Calculated properties

Compound  Case  Theory  Remark  Result  experimental value
hexagonal Ru (0001)/trigonal CaMg2N2 (0001) contact  -  r2SCAN+rVV10 with HSE06 band edges  this method failed a lab check: a barrier's change between two metals on one substrate  n-type Schottky barrier 2.58 eV; p-type Schottky barrier 0.73 eV  -
TaIr contact on GaAs (110)  -  r2SCAN with HSE06 band edges  this method failed its lab check  n-type Schottky barrier 0.56 eV; p-type Schottky barrier 0.66 eV  -
C40 TaGe2 (0001)/β-TeO3 (0001) contact  -  r2SCAN+rVV10 with HSE06 band edges  this method failed a lab check: a barrier's change between two metals on one substrate  n-type Schottky barrier -0.29 eV; p-type Schottky barrier 3.43 eV  -
Cu(001) on Ta2O5(100) (B-type pentoxide structure)  -  r2SCAN+rVV10  this method failed a lab check: a work of adhesion's change between two substrates  reversible work per unit area to separate the interface into two free surfaces 0.99 J/m²; work of adhesion (capped at twice the metal surface energy) 0.99 J/m²; contact angle θ 121 °  -
Ru3Fe/amorphous SiO2 interface  -  r2SCAN with HSE06 band edges  a learned potential made the glass; doubtful  p-type Schottky barrier 4.706 eV  -
ScIn3 contact on O-terminated diamond (111)  -  r²SCAN  -  interface energy per unit area -4.87 J/m²  -
Cr contact on GaAs (110)  -  r2SCAN with HSE06 band edges  this method failed a lab check: a barrier's change between two contacts on one III–V crystal; this method failed a lab check: a barrier's change between two nitrides or other such compounds on Si or Ge  n-type Schottky barrier 0.22 eV; p-type Schottky barrier 1.00 eV  Cr on GaAs: Schottky barrier for electrons 0.77 eV (single crystal, (100) face, n-type, I-V), Schottky barrier for holes 0.56 eV (single crystal, (100) face, p-type, I-V)
cubic LaCd (110) on an orthorhombic P (010) substrate  -  r2SCAN+rVV10  -  shortest interfacial contact distance 2.87 Å; interfacial dipole -1.20 eV  -
cubic PbTe (110) with a cubic La2Hf2O7 (110) overlayer  -  r2SCAN+rVV10 with HSE06 band edges  -  valence-band edge of the film above that of the substrate -3.84 eV  -
monoclinic ScAl3N4 (010) on a single-layer WS2 substrate  -  r2SCAN+rVV10  an idealized interface; this method failed its lab check  inverse interface capacitance (electronic response only) 5.5 m²/F; ΔEOT (frozen ions) 1.9 Å  -
C-type Gd2O3 (110) on an orthorhombic Rh2O3 (010) substrate  -  r2SCAN+rVV10  -  work per unit area to separate the interface into two free surfaces 2.04 J/m²; shortest interfacial contact distance 2.06 Å; interfacial dipole -2.31 eV  -
cubic Ag3PO4 (110) with a SiC (110) (F-43m) overlayer  -  r2SCAN+rVV10 with HSE06 band edges  -  valence-band edge of the film above that of the substrate 0.91 eV; conduction-band edge of the film above that of the substrate 1.36 eV  -
Ru3Ta on amorphous ZrO2  -  r²SCAN  a learned potential made the glass; this method failed a lab check: effective work function on HfO₂  effective work function 4.297 eV  -
L12 NbRh3 (110)/monoclinic Al2O3 (100) contact  -  r2SCAN+rVV10 with HSE06 band edges  this method failed a lab check: a barrier's change between two metals on one substrate  n-type Schottky barrier 2.50 eV; p-type Schottky barrier 4.14 eV  -
amorphous BeHfO3 on a GaN substrate  -  r2SCAN with hybrid band edges  a learned potential made the glass; this method failed a lab check: barrier for electrons  ΔE_c (barrier for electrons) 2.216 eV  -
Te substituting for Si at the NiSi2(001)/Si(001) interface  1.69×10¹⁴ per cm²  r²SCAN  the Fermi level reaches a band edge; a lone dopant may differ; an idealized interface; this method failed its lab check  Schottky barrier height change for electrons relative to the clean interface -0.20 eV  -